Computed values

[r2SCAN] non-crystalline In–Ga–Zn oxide with [In]:[Ga]:[Zn] = 1:3:2, O atom (bonded to 2 Ga and 2 Zn at 1.86 to 2.11 Å), pristine, quenched model 4 (remark: such values missed their lab check; a learned potential made the glass): NQCC C_Q for ¹⁷O = -2.10 MHz, asymmetry parameter of the nuclear quadrupole interaction = 0.36
[r2SCAN+rVV10] (Li, Ta)-codoped w-AlN with Li on 8.33% and Ta on 8.33% of cation sites, fully relaxed, single Al₄₀Li₄Ta₄N₄₈ SQS (remark: not checked against measurements): lattice parameter a = 3.164 angstrom, c lattice parameter = 4.948 angstrom
[CCSD(T)//PBE0-D3(BJ)] gas-phase reaction BeBr2 → BeBr + Br (remark: not checked against measurements): bond strength as the dissociation enthalpy at T = 298 K = 468.2 kJ/mol
[PBEsol] Al, W_Al (remark: this method missed its lab check): isotropic elastic dipole (positive for lattice expansion) = -2.6 eV
[LAK on r2SCAN geometries] InGaZnO₄ (amorphous, low density, 5.53 g/cm³), H atom (neighbours Ga at 1.69 Å (which has 3 O), In at 1.92 Å (4 O); nearest O at 2.68 and 2.74 Å) at an O vacancy holding one H (charge -1; as H on metal; the missing O was bonded to 3 In and 1 Ga; nearest metals Zn at 1.4 Å, In at 1.8 Å, In at 2.3 Å, Ga at 3.0 Å and Ga at 3.5 Å) (remark: such values missed their lab check, which had only other elements; a learned potential made the glass; metals trap two of the electrons, and in HSE06 such forms are almost never as stable as charge +1; includes a lasting rearrangement of the glass): ²H quadrupolar coupling constant (C_Q) = 0.064 MHz, asymmetry parameter of the nuclear quadrupole interaction = 0.36
[r2SCAN] Si2N2O (Cmc21), interstitial H, charge +1: q_Bader(N) for one atom 1.0 Å from the defect center = -2.04 e, average Bader charge of 2 Si atoms 2.2 Å from the defect center = 3.12 e, q_Bader(Si) for one atom 2.3 Å from the defect center = 3.12 e, q_Bader(O) for one atom 2.4 Å from the defect center = -1.64 e, q_Bader(O) for one atom 2.5 Å from the defect center = -1.64 e, q_Bader(O) for one atom 2.7 Å from the defect center = -1.64 e
[r2SCAN+rVV10//rev-vdW-DF2] dissociation of adsorbed CO₂ into adsorbed CO and O on the Al/Rh-terminated RhAl(110) surface (remark: not checked against measurements): surface reaction energy ΔE, each adsorbate in its own cell = -1.37 eV
[transition-state theory on r2SCAN-D4//PBE0-D3(BJ)] gas-phase reaction Ga(iPr)3 + NH3 → Ga(iPr)2(NH2) + C3H8 (remark: not checked against measurements; the barrier from the reactants' complex may be much higher): log10 of the reaction frequency per molecule (s⁻¹) in 100 Pa of co-reactant at 200 °C = -2.6, log10 of the reaction frequency per molecule (s⁻¹) in 100 Pa of co-reactant at 300 °C = -1.7, log10 of the reaction frequency per molecule (s⁻¹) in 100 Pa of co-reactant at 400 °C = -1.1
[r2SCAN+rVV10] a 3-atom Co cluster on Co(0001), lowest form found, unreacted with the surface (remark: this method missed its lab check): island binding energy per atom with respect to well-separated adatoms (> 0 if bound) = 0.21 eV, E_detach (one atom to an isolated adatom) = 0.50 eV, binding energy per atom relative to free atoms (positive = bound) = 4.16 eV
[harmonic transition-state theory on optB88-vdW//rev-vdW-DF2] the reaction H2* → 2 H* on W(110) (remark: the same calculation in rev-vdW-DF2 missed its lab check on barriers): log10(k_f/s⁻¹) at 200 °C = 12.9, log10(k_f/s⁻¹) at 300 °C = 12.9, log10(k_f/s⁻¹) at 400 °C = 12.9, log10 of the reverse reaction rate per site in s⁻¹ at unit coverages and 300 °C = 4.7, log10 of the reactive sticking probability at 300 °C = 0.0
[r2SCAN] polar orthorhombic (Pca21) ZrO₂ with La on 6.25% of the cation sites and compensating vacancies on 1.56% of the O sites, (111) thin film under -3% biaxial strain, one quasirandom Zr₃₀La₂O₆₃ supercell (remark: not checked against measurements): ⟨ε^S⟩, static relative permittivity = 33.1, ε_zz^S (static, z along the film normal) = 34.1, mean electronic dielectric constant = 4.97, static relative permittivity ε_r along the long axis a at constant strain = 21.9, clamped static relative permittivity along b = 28.5, static k value along the polar c axis at fixed strain = 49.0
[B2GP-PLYP-D3(BJ)//ωB97X-D3(BJ)] the gas-phase dissociative ionization e⁻ + HfCl3(OAc) → HfCl2(OAc) + Cl⁺ + 2 e⁻ (remark: not checked against measurements): 0 K thermochemical threshold energy = 18.15 eV
[r2SCAN] Hf1 N1 (Fm-3m, No. 225), silver diffusion by exchange with a vacancy, substituting for Hf, as a complex with a vacant Hf site: q_Bader(Ag) at the transition state = 0.35 e, transition-state silver magnetic moment = 0.0 Bohr magnetons, defect relaxation volume in the saddle-point configuration = 6.8 Å3, minimum Ag-N distance at the transition state = 2.19 angstrom, minimum Ag-Hf distance at the transition state = 2.66 angstrom
[PBEsol] a 4-atom Mo cluster on α-cristobalite SiO2(101) with 4.9 Si-CH3 per nm², lowest form found, unreacted with the surface (remark: the same calculation in r2SCAN+rVV10 missed its lab check; a cluster changed between flat and heaped in this method): energy per atom above the bulk-metal reference = 3.73 eV, binding energy per atom relative to free atoms (positive = bound) = 3.39 eV
[CCSD(T)//PBE0-D3(BJ)] gas-phase reaction SiH3(NsBu2) + NH3 → SiH3(NH2) + HNsBu2 (remark: not checked against measurements): reaction enthalpy at 298 K = -3.8 kJ/mol
[LC-ωPBE] unsaturated bond on a Ge atom bonded to three other Ge atoms, close to the interface of Al₂O₃ on Ge(001), 0.7 Å into the Ge from interface 1, the upper (001) face of Ge against Al2O3, total charge 0, reaction: Ge• + H2O → Ge-OH + H (remark: one path at one site in one model; the released atom ends up bonded, not free; the start is hardly a minimum; not checked against measurements): activation barrier in the forward direction = 0.01 eV, total-energy change from initial to final state = -0.49 eV